DFT results

## monoclinic barium magnesium chromium fluoride BaMgCrF7 (P2_1/c)
r²SCAN+U results
site moments (Cr): 2.37 μB

## rhombohedral rubidium sodium protactinium selenide Rb3NaPa3Se8 (R-3m)
r²SCAN+rVV10 results
site moments (Pa): 0.95 μB

## cubic strontium copper rhodium oxide SrCu3Rh4O12 (Im-3)
r2SCAN meta-GGA results
site moments (Cu): -0.03 μB
site moments (Rh): 0.14 μB
site moments (O): 0.03 μB

## orthorhombic MnNi4Pt intermetallic (Cmmm)
r2SCAN meta-GGA results
site moments (Mn): 3.71 μB
site moments (Pt): 0.32 μB

## CrAsO4 (Pnma)
r²SCAN+U results
site moments (Cr): 2.41 μB

## Pa2H2SeS2 (R-3m)
r²SCAN+rVV10 results
site moments (Pa): 0.70 μB

## MnPt5 (Cmmm)
r2SCAN meta-GGA results
site moments (Mn): 4.09 μB

## HgCrAsO6 (P312)
r²SCAN+U results
site moments (Cr): 1.11 μB
site moments (O): -0.05 μB

## orthorhombic lanthanum cobalt carbide La2CoC4 (Ibam)
r2SCAN meta-GGA results
site moments (Co): 0.83 μB

## rhombohedral rubidium thallium uranium iodide RbTl2UI6 (R3)
r²SCAN+U results
site moments (U): 2.87 μB

## monoclinic lead indium protactinium chloride PbIn2PaCl8 (P2/m)
r²SCAN+rVV10 results
site moments (Pa): 0.92 μB

## K2LiMnP2 (Ibam)
r2SCAN meta-GGA results
site moments (Mn): 3.70 μB
site moments (P): -0.08 μB

## tetragonal Ti2FeIr intermetallic (P4/mmm)
r2SCAN meta-GGA results
site moments (Ti): -0.45 μB
site moments (Fe): 2.03 μB
site moments (Ir): 0.18 μB

## monoclinic CoNi8Cu2 intermetallic (C2/m)
r2SCAN meta-GGA results
site moments (Co): 2.06 μB

## monoclinic BCsS4U (P2_1/m)
r2SCAN meta-GGA results
site moments (U): 1.92 μB

## Yb2MnH6 (Fm-3m)
r2SCAN meta-GGA results
site moments (Yb): 0.47 μB
site moments (Mn): 0.05 μB

## HfCo4Si2 (P42/mnm)
r2SCAN meta-GGA results
site moments (Co): 1.47 μB

## tetragonal thallium silver iron bromide TlAgFeBr4 (I-4)
r²SCAN+U+rVV10 results
site moments (Fe): 3.59 μB

## trigonal cesium thallium neptunium fluoride CsTlNpF6 (P312)
r²SCAN+U results
site moments (Np): 2.58 μB

## CsCl-type CoSi (Pm-3m)
r2SCAN meta-GGA results
site moments (Co): 0.97 μB

## orthorhombic yttrium ruthenium nitride Y3RuN (Cmcm)
r2SCAN meta-GGA results
site moments (Ru): 0.04 μB

## trigonal iron germanide Fe2Ge (P-3m1)
r2SCAN meta-GGA results
site moments (Ge): -0.10 μB

## rhombohedral O3PPu3 (R-3)
r2SCAN meta-GGA results
site moments (Pu): 4.27 μB
site moments (P): -0.16 μB
site moments (O): -0.05 μB

## Sc3Co8Ge (R3m)
r2SCAN meta-GGA results
site moments (Ge): 0.09 μB